With PBEsol on HSE06 geometries, we obtain for the Mg–Be complex (MgGa–BeGa) in wurtzite gallium nitride (#186) (charge -1, spin 1/2, about C1 symmetry, nucleus: Ga with 4 N at 1.93 to 1.97 Å, 1.97 Å from the atom with the most spin) a ⁶⁹Ga nuclear quadrupole coupling eQV_zz/h of 4.94 MHz and a net unpaired spin inside the atomic Voronoi polyhedron of -0.001 electrons.